First-principles data

We ran HSE06 on a neutral Nb antisite on the Ti site (site 2 of 2) in Zr₂Ti₂NbN₅ in R3m, no. 160 (supercell size: 40 atoms, reference: pure elements) (remark: doubtful: it includes the strain energy of another functional's geometry) and found that its formation energy is 1.09 eV.
We ran vdW-DF-cx on a neutral Ag antisite on the Rh site in Rh₂AgZn₃ in P4/mmm, no. 123 (supercell size: 24 atoms, reference: pure elements) (remark: doubtful: it includes the strain energy of another functional's geometry) and found that its formation energy is 0.64 eV.
We ran r2SCAN on neutral H at an interstitial site in YbSi₃ in I4/mmm, no. 139 (64-atom simulation cell, Yb-rich chemical potentials) and found that its formation energy is 0.93 eV.
We ran HSE06 on a neutral Bi antisite on the Au site (site 2 of 2) in Au₄In₁₀Bi in P-1, no. 2 (supercell size: 30 atoms, reference: pure elements) (remark: doubtful: it includes the strain energy of another functional's geometry) and found that its formation energy is 1.60 eV.
We ran LDA on a neutral Te antisite on the S site (site 4 of 5) in Hf₂Zr₂S₅Te₃ in P1, no. 1 (supercell size: 24 atoms, reference: pure elements) (remark: doubtful: it includes the strain energy of another functional's geometry) and found that its formation energy is 1.20 eV.
When a neutral vacancy on the Co sublattice (site 1 of 3) in V₃Co₅ in Cmmm, no. 65 (32-atom simulation cell, V-rich chemical potentials) is calculated with r2SCAN (remark: doubtful: it includes the strain energy of another functional's geometry), the formation energy is 1.60 eV.
When a neutral C vacancy (site 5 of 7) in TiHf5NbC7 in Cm (42-atom cell, from the pure elements) is calculated with r²SCAN+D3(BJ) (remark: doubtful: it includes the strain energy of another functional's geometry), the formation energy is 1.58 eV.
When a neutral Pb antisite on the Se site (next to 4 Pb and 2 Sn) in Pb₅Sn₂Se₇ in P-1, no. 2 (supercell size: 28 atoms, reference: pure elements) is calculated with HSE06 (remark: doubtful: it includes the strain energy of another functional's geometry), the formation energy is 2.76 eV.
We ran rVV10 on a neutral vacancy on the At sublattice in GeBrAt in P3m1, no. 156 (supercell size: 27 atoms, reference: pure elements) and found that its formation energy is 2.38 eV.
When a neutral vacancy on the O sublattice (3-fold site) in KH₃O₂ in P2₁/c, no. 14 (supercell size: 24 atoms, reference: pure elements) is calculated with r2SCAN, the formation energy is 3.91 eV.
When neutral interstitial Sc in Sc₂Se in P-3m1, no. 164 (27-atom simulation cell, Se-rich chemical potentials) is calculated with r²SCAN+SOC (remark: doubtful: it includes the strain energy of another functional's geometry), the formation energy is 3.81 eV.
We ran PBEsol on a neutral vacancy on the Sb sublattice in AgSnSb in F-43m, no. 216 (supercell size: 24 atoms, reference: pure elements) and found that its formation energy is 0.84 eV.
When a neutral In antisite on the Al site (site 2 of 2) in ordered In₀.₂₅Al₀.₇₅Sb in I-42m, no. 121 (supercell size: 32 atoms, reference: pure elements) is calculated with BEEF-vdW (remark: doubtful: it includes the strain energy of another functional's geometry), the formation energy is 0.38 eV.
When a neutral vacancy on the F sublattice (site 2 of 2) in Ba₂AgCuTe₂F₂ in P-4m2, no. 115 (supercell size: 32 atoms, reference: pure elements) is calculated with HSE06 (remark: doubtful: it includes the strain energy of another functional's geometry), the formation energy is 6.30 eV.
When a neutral vacancy on the F sublattice in K₂IrF₆ in P-3m1, no. 164 (supercell size: 27 atoms, reference: pure elements) is calculated with SevenNet-0 (machine-learned potential), the formation energy is 2.92 eV.
When a neutral Al antisite on the Ag site (site 1 of 3) in Ba₂Ag₄Ga₃Al in C222, no. 21 (supercell size: 30 atoms, reference: pure elements) is calculated with r²SCAN+SOC (remark: doubtful: it includes the strain energy of another functional's geometry), the formation energy is -0.53 eV.
When a neutral vacancy on the S sublattice (3-fold site) in Fe₃S₈ in R-3, no. 148 (33-atom simulation cell, S-rich chemical potentials) is calculated with r2SCAN (remark: doubtful: it includes the strain energy of another functional's geometry), the formation energy is 2.00 eV.
When a neutral Ru-on-Ta antisite in Ta2CrRu in Fm-3m (32-atom cell, from the pure elements) is calculated with PET-OMat-S (machine-learned potential), the formation energy is 1.47 eV.
We ran r2SCAN on a neutral Pt-on-Zn antisite (9-fold site) in Y2PtZn5 in P21/m (32-atom cell, from the pure elements) and found that its formation energy is -1.06 eV.
We ran PET-OMat-S (machine-learned potential) on a neutral vacancy on the Ni sublattice (site 2 of 3) in Ca₂MnNi₄As₃ in P-4m2, no. 115 (supercell size: 30 atoms, reference: pure elements) (remark: not the ground state) and found that its formation energy is 0.75 eV.
We ran HSE06 on a neutral vacancy on the As sublattice (site 2 of 2) in Sc₈GeAs₅ in I-4, no. 82 (supercell size: 28 atoms, reference: pure elements) (remark: doubtful: it includes the strain energy of another functional's geometry) and found that its formation energy is 4.04 eV.
When neutral interstitial Al in HfPt₅Al in P4/mmm, no. 123 (supercell size: 28 atoms, reference: pure elements) is calculated with HSE06 (remark: doubtful: it includes the strain energy of another functional's geometry), the formation energy is -2.59 eV.
We ran HSE06 on a neutral vacancy on the Zr sublattice in ZrZn₃ in P6₃/mmc, no. 194 (24-atom simulation cell, Zn-rich chemical potentials) (remark: doubtful: it includes the strain energy of another functional's geometry) and found that its formation energy is 0.92 eV.
We ran r2SCAN on a neutral vacancy on the Sb sublattice (site 2 of 2) in BaSb in P-62m, no. 189 (36-atom simulation cell, Ba-rich chemical potentials) (remark: doubtful) and found that its formation energy is -0.72 eV.